Computed values

Compound	Case	Method	Isotropic component of the boron-11 hyperfine interaction [MHz]	¹¹B anisotropic hyperfine constant b (A∥ = a + 2b) [MHz]	e²qQ/h for ¹¹B [MHz]	Spin density integrated over the atom's Voronoi cell [electrons]
c-boron nitride	Si at the B position adjacent to a N vacancy (SiB–VN), charge -1, spin 1/2, about C1 symmetry, nucleus: B with 4 N at 1.55 to 1.57 Å, 2.48 Å from the atom with the most spin	DD-PBE0 on HSE06 geometries	13.2	1.90	-0.13	0.015